[r²SCAN] Sc3C2 [R-3m, No. 166], at p = 15 GPa: density of states within about 0.2 eV of the Fermi level = 0.421 states/eV per atom
[WC] rock-salt InSb [Fm-3m], at 1 GPa: density of states within about 0.2 eV of the Fermi level = 0.623 states/eV per atom, mean Fermi velocity = 9.965 10⁵ m/s
[GGA-PBEsol] Sc2AlCo3 [R-3m, No. 166]: density of states within about 0.2 eV of the Fermi level = 1.203 states/eV per atom, shear modulus (Hill average) = 58.38 GPa, Young's modulus (Hill average) = 155.1 GPa, elastic constant C11 = 253.6 GPa, elastic constant C12 = 88.19 GPa, elastic constant C13 = 109.4 GPa
[mBEEF] Pd6Mg2B [Fm-3m, No. 225]: density of states within about 0.2 eV of the Fermi level = 0.340 states/eV per atom